DFT results

r2SCAN+rVV10 gives Cs3Ce2AgSe6 (C2/m) a DOS effective mass md* of the conduction band of 25 mₑ, an effective conduction band density of states (300 K) of 3.2e+21 cm^-3, an energy separation between the two lowest conduction bands of 0.00 eV, a hole mass of 2.4 mₑ, a hole DOS effective mass of 6.8 mₑ and an effective density of states at the valence band edge at 300 K of 4.4e+20 cm^-3. r2SCAN+rVV10 gives K2Ag2MgCl6 (R-3m) a DOS effective mass md* of the conduction band of 0.41 mₑ, an effective conduction band density of states (300 K) of 6.5e+18 cm^-3, an energy separation between the two lowest conduction bands of 1.04 eV, a hole mass of 2.8 mₑ, a hole DOS effective mass of 10 mₑ and an effective density of states at the valence band edge at 300 K of 8.2e+20 cm^-3. DFT (r2SCAN) gives Na2Tl(CO3)(PO4) (P2_1/m) a DOS effective mass md* of the conduction band of 0.79 mₑ, an effective conduction band density of states (300 K) of 1.8e+19 cm^-3, an energy separation between the two lowest conduction bands of 0.61 eV, a hole mass of 28 mₑ, a hole DOS effective mass of 24 mₑ and an effective density of states at the valence band edge at 300 K of 2.9e+21 cm^-3. DFT (r2SCAN) predicts that V3AsTe3 (P6_3/m) has a DOS effective mass md* of the conduction band of 7.5 mₑ, an effective conduction band density of states (300 K) of 5.1e+20 cm^-3, an energy of the next same-spin conduction band above the lowest conduction band of 0.00 eV, a hole mass of 1.2 mₑ, a hole DOS effective mass of 3.5 mₑ and an effective density of states at the valence band edge at 300 K of 1.7e+20 cm^-3. r2SCAN+rVV10 predicts that CsLu5Se8 (C2/m) has a DOS effective mass md* of the conduction band of 0.68 mₑ, an effective conduction band density of states (300 K) of 1.4e+19 cm^-3, an energy separation between the two lowest conduction bands of 0.46 eV, a hole mass of 0.76 mₑ, a hole DOS effective mass of 1.1 mₑ and an effective density of states at the valence band edge at 300 K of 3.1e+19 cm^-3. DFT (r2SCAN) predicts that CsAlF4 (I4/mcm) has a DOS effective mass md* of the conduction band of 0.48 mₑ, an effective conduction band density of states (300 K) of 8.4e+18 cm^-3, an energy separation between the two lowest conduction bands of 1.42 eV, a hole mass of 21 mₑ, a hole DOS effective mass of 18 mₑ and an effective density of states at the valence band edge at 300 K of 1.9e+21 cm^-3. r2SCAN+rVV10 gives KNaAuP (P2_1/m) a DOS effective mass md* of the conduction band of 0.32 mₑ, an effective conduction band density of states (300 K) of 4.6e+18 cm^-3, an energy separation between the two lowest conduction bands of 0.81 eV, a hole mass of 1.4 mₑ, a hole DOS effective mass of 2.8 mₑ and an effective density of states at the valence band edge at 300 K of 1.2e+20 cm^-3. DFT (r2SCAN) predicts that SrPmAgS3 (P21/m) has a DOS effective mass md* of the conduction band of 0.67 mₑ, an effective conduction band density of states (300 K) of 1.4e+19 cm^-3, an energy separation between the two lowest conduction bands of 0.48 eV, a hole mass of 1.3 mₑ, a hole DOS effective mass of 3.5 mₑ and an effective density of states at the valence band edge at 300 K of 1.7e+20 cm^-3. r2SCAN+rVV10 gives Ac2ONBr (I-4m2) a DOS effective mass md* of the conduction band of 0.61 mₑ, an effective conduction band density of states (300 K) of 1.2e+19 cm^-3, an energy separation between the two lowest conduction bands of 1.35 eV, a hole mass of 1.5 mₑ, a hole DOS effective mass of 3.4 mₑ and an effective density of states at the valence band edge at 300 K of 1.6e+20 cm^-3. r2SCAN+U predicts that NiVAsO6 (P-31c) has a DOS effective mass md* of the conduction band of 1.5 mₑ, an effective conduction band density of states (300 K) of 4.4e+19 cm^-3, an energy of the next same-spin conduction band above the lowest conduction band of 0.01 eV, a hole mass of 3.8 mₑ, a hole DOS effective mass of 11 mₑ and an effective density of states at the valence band edge at 300 K of 9.7e+20 cm^-3. r2SCAN+rVV10 gives PtO2N2 (R-3m) a DOS effective mass md* of the conduction band of 12 mₑ, an effective conduction band density of states (300 K) of 1.1e+21 cm^-3, an energy separation between the two lowest conduction bands of 0.83 eV, a hole mass of 4.1 mₑ, a hole DOS effective mass of 16 mₑ and an effective density of states at the valence band edge at 300 K of 1.6e+21 cm^-3. DFT (r2SCAN) gives SrZr2F10 (C2/c) a DOS effective mass md* of the conduction band of 6.1 mₑ, an effective conduction band density of states (300 K) of 3.8e+20 cm^-3, an energy separation between the two lowest conduction bands of 0.01 eV, a hole mass of 16 mₑ, a hole DOS effective mass of 12 mₑ and an effective density of states at the valence band edge at 300 K of 1.1e+21 cm^-3. r2SCAN+U predicts that Ba2Mn2F11 (P3_2) has a DOS effective mass md* of the conduction band of 6.5 mₑ, an effective conduction band density of states (300 K) of 4.2e+20 cm^-3, an energy of the next same-spin conduction band above the lowest conduction band of 0.00 eV, a separation between the spin-up and spin-down conduction band minima of 1.20 eV, a hole mass of 35 mₑ and a hole DOS effective mass of 8.4 mₑ. DFT (r2SCAN) gives Na3Ag(CO3)2 (C2/m) a DOS effective mass md* of the conduction band of 0.73 mₑ, an effective conduction band density of states (300 K) of 1.6e+19 cm^-3, an energy separation between the two lowest conduction bands of 2.08 eV, a hole mass of 1.7 mₑ, a hole DOS effective mass of 6.3 mₑ and an effective density of states at the valence band edge at 300 K of 4e+20 cm^-3. r2SCAN+U gives Sr(VO)2(PO4)2·4H2O (Cc) a DOS effective mass md* of the conduction band of 7.2 mₑ, an effective conduction band density of states (300 K) of 4.9e+20 cm^-3, an energy of the next same-spin conduction band above the lowest conduction band of 0.00 eV, a separation between the spin-up and spin-down conduction band minima of 0.74 eV, a hole mass of 4.9 mₑ and a hole DOS effective mass of 4.5 mₑ. r2SCAN+U predicts that CsCeNb2O7 (P4/mmm) has a DOS effective mass md* of the conduction band of 1.3 mₑ, an effective conduction band density of states (300 K) of 3.5e+19 cm^-3, an energy of the next same-spin conduction band above the lowest conduction band of 0.17 eV, a hole DOS effective mass of 29 mₑ, an effective density of states at the valence band edge at 300 K of 4e+21 cm^-3 and a splitting between the top valence band and the next same-spin band of 1.42 eV. r2SCAN+U+rVV10 predicts that Cs3Ti2Cl9 (P6_3/mmc) has a DOS effective mass md* of the conduction band of 23 mₑ, an effective conduction band density of states (300 K) of 2.7e+21 cm^-3, an energy of the next same-spin conduction band above the lowest conduction band of 0.00 eV, a hole mass of 30 mₑ, a hole DOS effective mass of 18 mₑ and an effective density of states at the valence band edge at 300 K of 1.9e+21 cm^-3. DFT (r2SCAN) gives CsRbMoO4 (P2_1/m) a DOS effective mass md* of the conduction band of 9.1 mₑ, an effective conduction band density of states (300 K) of 6.9e+20 cm^-3, an energy separation between the two lowest conduction bands of 0.00 eV, a hole mass of 8.6 mₑ, a hole DOS effective mass of 8.8 mₑ and an effective density of states at the valence band edge at 300 K of 6.5e+20 cm^-3. DFT (r2SCAN) predicts that Na6OSe2 (P-3m1) has a DOS effective mass md* of the conduction band of 0.25 mₑ, an effective conduction band density of states (300 K) of 3.2e+18 cm^-3, an energy separation between the two lowest conduction bands of 2.44 eV, a hole mass of 1.9 mₑ, a hole DOS effective mass of 4.3 mₑ and an effective density of states at the valence band edge at 300 K of 2.3e+20 cm^-3. r2SCAN+U gives TlSn2MoF8 (P-1) a DOS effective mass md* of the conduction band of 0.51 mₑ, an effective conduction band density of states (300 K) of 9.2e+18 cm^-3, an energy of the next same-spin conduction band above the lowest conduction band of 0.70 eV, a separation between the spin-up and spin-down conduction band minima of 0.11 eV, a hole mass of 1.8 mₑ and a hole DOS effective mass of 1.2 mₑ. r2SCAN+rVV10 predicts that 2H-VS2 has a DOS effective mass md* of the conduction band of 7.6 mₑ, an effective conduction band density of states (300 K) of 5.2e+20 cm^-3, an energy of the next same-spin conduction band above the lowest conduction band of 0.60 eV, a hole mass of 1.2 mₑ, a hole DOS effective mass of 1.2 mₑ and an effective density of states at the valence band edge at 300 K of 3.5e+19 cm^-3. DFT (r2SCAN) predicts that Cs3HSe2O8 phase III has a DOS effective mass md* of the conduction band of 0.56 mₑ, an effective conduction band density of states (300 K) of 1.1e+19 cm^-3, an energy separation between the two lowest conduction bands of 0.87 eV, a hole mass of 12 mₑ, a hole DOS effective mass of 17 mₑ and an effective density of states at the valence band edge at 300 K of 1.7e+21 cm^-3. r2SCAN+rVV10 gives KNa2TlI4 (P2/m) a DOS effective mass md* of the conduction band of 0.73 mₑ, an effective conduction band density of states (300 K) of 1.6e+19 cm^-3, an energy separation between the two lowest conduction bands of 0.47 eV, a hole mass of 1.3 mₑ, a hole DOS effective mass of 3.1 mₑ and an effective density of states at the valence band edge at 300 K of 1.4e+20 cm^-3. r2SCAN+rVV10 gives Pb4Te2SeS (P2/m) a DOS effective mass md* of the conduction band of 0.28 mₑ, an effective conduction band density of states (300 K) of 3.7e+18 cm^-3, an energy separation between the two lowest conduction bands of 0.03 eV, a hole mass of 0.16 mₑ, a hole DOS effective mass of 0.24 mₑ and an effective density of states at the valence band edge at 300 K of 3e+18 cm^-3.